First-principles data

crystal & symmetry & case & method & remark & computed VBM–CBM gap [eV] \\
\hline
NiPtS$_{2}$ & P4$_{2}$/m, #84 & - & r2SCAN+rVV10 & without spin-orbit coupling & 0.08 \\
Ga$_{2}$O$_{5}$Zr & P4/mmm, #123 & - & DFT (r2SCAN) & - & 2.45 \\
CrMo$_{2}$V & P4/nmm, #129 & without spin polarization & DFT (r2SCAN) & - & 0.00 \\
As$_{4}$Ga$_{2}$Mo & P$\bar{6}$m2, #187 & - & hybrid DFT (HSE06) & - & 0.68 \\
AlAu$_{6}$Si & P2/c, #13 & - & DFT (r2SCAN) & - & 0.00 \\
AgGeNbO$_{6}$Sr & R3, #146 & - & hybrid DFT (HSE06) & - & 4.20 \\
GeS$_{7}$V$_{2}$ & P$\bar{1}$, #2 & - & r2SCAN+rVV10 & - & 0.19 \\
FeVS2 & C2/c & - & hybrid DFT (HSE06) & - & 1.87 \\